DFT results

According to GGA-PBEsol, a neutral Cd(i) center in Sr2CdO3 [Imm2] (supercell of 30 atoms) has a max. displacement of host atoms of 0.760 angstrom.
According to r²SCAN+D3(BJ), Pd4Te3SeI8 [Cm] has a formation energy of -0.43 eV/atom.
At the r²SCAN-L level, a neutral Ga vacancy (site 3 of 3) in Y2PdCu3Ga4 [P-4m2] (30-atom cell) shows a DOS within ~0.4 eV of EF of 0.496 states/eV per atom.
According to r²SCAN+SOC, a K(Sr) center in Ba2SrGe6 [Immm] (1-in-4 replacement) has a DOS within ~0.4 eV of EF of 0.273 states/eV per atom.
At the HSE level, triple perovskite Ba3CoTa2O9 shows a calculated largest gap near EF of 3.406 eV, a calculated highest occupied to lowest unoccupied eigenvalue gap of 3.406 eV and a maximum spin magnetic moment on a single atom of 2.730 Bohr magnetons.
According to HSEsol, a (110) film of Zr2TaFe (roughly 9 Å in thickness, outermost Fe sites occupied by Mn) has a work function Φ of 4.16 eV.
At the DFT-LDA level, SbSeCl [P63mc] shows a calculated direct band gap of 0.685 eV.
According to GGA-PBEsol, Si substituting for As in InAsS [P21/m] (1 in 8) has a lattice parameter along the a axis of 3.986 angstrom, a lattice constant b of 3.800 angstrom, a unit-cell edge length c of 8.419 angstrom, an average distance from the dopant site to its 3 nearest neighbors of 2.512 angstrom and a ΔV_atom/V_atom of 0.055 %.
At the GGA-PBEsol level, a neutral Ni(i) center in Ba4NiO6 [R-3c] (relative to the pure elements, supercell of 44 atoms) shows a defect formation enthalpy ΔHf of 1.86 eV.
At the DFT-LDA level, Ca3Al2Si2 [Immm] (remark: doubtful: it includes the strain energy of another functional's geometry) shows a formation energy of -0.47 eV/atom.
At the GGA-PBEsol level, the (010) facet of AgSnCrSe3 [Cmcm] (7.2 Å thick film) shows a calculated band gap Eg of 0.00 eV.
At the N12 level, the (010) facet of Sc3RhCo2Ge3 [Amm2] (22.1 Å thick film) shows a DOS within ~0.2 eV of EF of 0.698 states/eV per atom.
At the HSE level, a Si(Ga) center (3-fold site) in Ba5Ga5Sn [P-6m2] (1-in-20 replacement) shows a DOS within ~0.4 eV of EF of 0.265 states/eV per atom.
At the r²SCAN level, Ti4FeCoIn2 [P-1] shows a DOS within ~0.4 eV of EF of 0.802 states/eV per atom and a ΔH_mix relative to Ti2CoIn (C2/m) and Ti2FeIn (C2/m) of 5.321 meV per atom.
According to SevenNet-0 (machine-learned potential), Lu2V3O8 [C2/m] has a bulk modulus K of 153 GPa.
At the HSE level, the (110) facet of HfZr2Ag [P4/mmm] (11.1 Å thick film) (remark: doubtful) shows a DOS within ~0.2 eV of EF of 0.876 states/eV per atom.
At the GGA-PBEsol level, Hf2PtPb [P4/mmm] shows a DOS within ~0.4 eV of EF of 0.834 states/eV per atom, a G_Hill of 35.10 GPa, a modulus of elasticity (Hill average) of 97.36 GPa, a ΔH_mix relative to Hf3Pb (Pm-3m) and Pt3Pb (Pm-3m) of -314.4 meV per atom, a Poisson's ratio (Voigt–Reuss–Hill average) of 0.387 and an aggregate compressional wave velocity VP of 3.431 km/s.
According to PET-OMat-S (machine-learned potential), Au2Ag4InSn3 [Amm2] (remark: doubtful: the cell and its end members may not have kept one structure) has a ΔH_mix relative to AuAg2In2 (I4mm) and AuAg2Sn2 (I4mm) of 9.857 meV per atom.
At the r²SCAN level, MoNi2Al [P4/mmm] shows a DOS within ~0.4 eV of EF of 0.738 states/eV per atom.
At the HSE level, an Al(Ni) center in PtPdNi2Si2 [P4mm] (1-in-8 replacement) shows a ΔE_sub of 2.14 eV.
At the rVV10 level, a sheet of PtSn2V2Se10 [Cm] (layer count 1) (remark: not the ground state; doubtful) shows a total magnetic moment per atom of 0.04 μB/atom.
According to r²SCAN, the (001) facet of Ag2SbF8 [C2/m] (8.8 Å thick film) has an ionization potential of 7.34 eV.
At the r²SCAN level, a Se(Cl) center (site 5 of 6) in Li2AgMnCl6 [P1] (5.56% Se-doped) (remark: doubtful) shows a net μ_spin per cell of 11 Bohr magnetons and a maximum spin magnetic moment on a single atom of 3.920 Bohr magnetons.
According to HSE, a neutral Vac(Mo) center (next to 2 Ti) in TiMo5Ge2 [P-4m2] (relative to the pure elements, supercell of 32 atoms) (remark: doubtful: it includes the strain energy of another functional's geometry) has a defect formation enthalpy ΔHf of 2.51 eV.
According to r²SCAN+rVV10, a Zn(Bi) center in skippenite (Bi2Se2Te) (1-in-14 replacement) has a ΔE_sub of 0.44 eV.
According to GGA-PBEsol, Mg3PdAu5Zn3 [Imm2] has a ρ of 11.85 g/cc, a ⟨dNN⟩ of 2.715 angstrom, a lattice parameter along the a axis of 4.489 angstrom, a lattice constant b of 13.52 angstrom, a unit-cell edge length c of 6.283 angstrom and an average distance between Pd and its 12 nearest neighbours of 2.861 angstrom.
According to r²SCAN, the (10-10) facet of In2AlAs3 [P63mc] (3.6 Å thick film) has an electron affinity of 3.39 eV.
According to rev-vdW-DF2, Bi2SSeCl2 [Cm] has a cell volume per atom of 28.9 Å3/atom.
According to PBEsol0, a neutral Vac(Cd) center (site 2 of 2) in MgCd2Zn3Se6 [P3m1] (supercell of 36 atoms) (remark: doubtful) has a net μ_spin per cell of 0.500 Bohr magnetons and a maximum spin magnetic moment on a single atom of 0.087 Bohr magnetons.
At the rSCAN level, ordered Sr0.5Ca0.5ZrO3 [Pmn21] shows a median optical excitation energy of 8.820 eV.
At the HSE level, the (010) facet of ordered RbAuSe0.5Te0.5 [Amm2] (10.5 Å thick film) (remark: doubtful: the cells may differ in a second way, such as a distortion that only some of them made, so their differences needn't come from the stated change) shows an electron affinity of 2.23 eV.
According to r²SCAN, the (001) facet of CrPd3Au [C2/c] (9.0 Å thick film) (remark: not the ground state) has a total magnetic moment per atom of 0.79 μB/atom.